First-principles data

formula & symmetry & system & measured & theory & remark & result \\
\hline
indium monoantimonide (InSb) & - & Zn incorporated on the In sublattice (Zn_In) & InSb (F-43m): defect level above the valence band = 0.0099 eV (for Zn, acceptor); InSb (zincblende, F-43m): defect level above the valence band = 9.86 meV (for Zn, acceptor) & r²SCAN+rVV10 with HSE06 band edges & - & acceptor level (0/1-) above Ev 0.02 eV; acceptor level (0/1-) below Ec 0.35 eV \\
rhombohedral Mg3WO6 & R-3 & Cl incorporated on the O sublattice (Cl_O), site 18f at 0.02 0.2 0.4, in the growth that favours it most & - & r²SCAN with HSE06 band edges & further charges may be stable & defect formation energy of the +1 charge state for EF at the valence band edge -1.82 eV; defect formation energy of the 0 charge state for EF at the valence band edge 1.82 eV \\
benitoite-type BaSi4O9 & - & K incorporated on the Ba sublattice (K_Ba), in the growth that favours it most & - & r²SCAN with HSE06 band edges & further charges may be stable & formation energy with the Fermi level at midgap -0.29 eV \\
titanium orthosilicate & F-43m & titanium-site terbium & - & HSE06 & further charges may be stable; 4f levels left out & acceptor level (0/1-) above Ev 1.19 eV; acceptor level (0/1-) below Ec 4.67 eV \\
monoclinic Li2HPO3·H2O & P21/c & Ca incorporated on the Li sublattice (Ca_Li), site 4e at 0.19 0.68 0.61, in equilibrium with the phases into which the crystal would decompose & - & r²SCAN+rVV10 with HSE06 band edges & - & defect formation energy of the +1 charge state for EF at the valence band edge -2.16 eV; defect formation energy of the 0 charge state for EF at the valence band edge 4.25 eV; defect formation energy of the -1 charge state for EF at the valence band edge 8.87 eV \\
Mg3Al2Si3O12 & Ia-3d & Li on Mg's site, in the growth that favours it most & - & r²SCAN with HSE06 band edges & further charges may be stable & formation energy with the Fermi level at midgap -0.15 eV \\
tetragonal ZnBe3O4 & I-42m & (103)-oriented surface, terminated by a half layer of O over Zn, from the bulk band edges & - & r2SCAN & - & IP 6.8 eV \\
orthorhombic Ag(AsF6)F & Pnma & (011)-oriented surface, terminated by F over F & - & r2SCAN & - & directionally averaged tensile surface stress 0.2 N/m \\
monoclinic hafnium dioxide (HfO2) & P21/c & N_i migration, monoclinic, triply positive & - & HSE06 & - & (1 0 0) in-plane migration barrier 1.56 eV \\
HgBeSe2 & I-42d & Br on Se's site, in the growth that favours it most & - & r²SCAN with HSE06 band edges & - & formation energy with the Fermi level at midgap 0.41 eV \\
tetragonal Ca5Ag4Zn & P4/mmm & (001)-oriented surface, terminated by Ca over Zn and, on the other side, terminated by Ag over Ca, Ag, Ca, Ag, Ca and Ag & - & r2SCAN & - & averaged surface energy E_surf 0.77 J m-2; mean direction-averaged surface stress (tensile positive) 0.2 N/m \\
CdTe & F-43m & P migration by the interstitial mechanism, zinc-blende, charge -1 & - & HSE06 & In r2SCAN, at the highest saddle, a mostly filled level lies 0.28 eV above the host's conduction edge, so with that method's gap the defect may not hold this charge there & ΔEm for 3D migration 0.59 eV \\
cuspidine-type Pr4Ga2O9 & - & N incorporated on the O sublattice (N_O), site 4e at 0.07 0.75 0.89 & - & r²SCAN with HSE06 band edges & - & PL band width W(300 K) for electron capture by the 0 state 0.67 eV \\
Nd3CuGeS7 & P63 & (11-20) surface, ending in Nd over NdS, from the bulk band edges & - & r2SCAN & 4f levels left out & IP 4.2 eV \\
orthorhombic MgCd2ZnO4 & Imma & F incorporated on the O sublattice (F_O), site 8h at 0 0.02 0.26 & - & r²SCAN with HSE06 band edges & further charges may be stable & donor level (1+/0) above Ev 1.92 eV; donor level (1+/0) below Ec 0.01 eV \\
Ag2Nb4O11 & R-3c & (10-14) surface, ending in O over Ag, from the bulk band edges & - & r2SCAN & - & electron affinity 4.1 eV \\
Cd0.75Zn0.25GeP2 & I-42d & random solid solution & - & HSE06 & - & calculated VBM–CBM gap 1.8 eV \\
germanium (Ge) & - & substitutional K impurity (K_Ge) & - & r²SCAN with HSE06 band edges & further charges may be stable & number of unpaired electrons in the -1 charge state 0.00; number of unpaired electrons in the -2 charge state 1 \\
orthorhombic RuAsP & Pmn21 & S incorporated on the P sublattice (S_P), in the growth that favours it most & - & r²SCAN with HSE06 band edges & further charges may be stable & formation energy with the Fermi level at midgap 0.17 eV \\
monoclinic Pb3GeO5 & P21 & Bi incorporated on the Pb sublattice (Bi_Pb), site 2a at 0.48 0.25 0.05 & - & r²SCAN with HSE06 band edges & - & number of unpaired electrons in the +1 charge state 0.00; number of unpaired electrons in the 0 charge state 1; number of unpaired electrons in the -1 charge state 0.00 \\
Ba2SrAs4 & Fdd2 & P on As's site, site 16b at 0.08 0 0.01, in the growth that favours it most & - & r²SCAN+rVV10 with HSE06 band edges & - & formation energy with the Fermi level at midgap 0.11 eV \\
antiperovskite SrPt3P & - & - & - & r2SCAN & - & cell volume per atom 18 Å³ per atom \\
KClO3 & Pnma & (100) surface, ending in O over Cl, from the bulk band edges & - & HSE06 & - & IP 7.5 eV \\
orthorhombic CdZnS2 & Pmc21 & missing S atom (v_S), site 2a at 0 0.18 0.39 & - & DD-RSH-CAM & further charges may be stable & transition level (2+/0) above Ev 1.74 eV; transition level (2+/0) below Ec 1.52 eV \\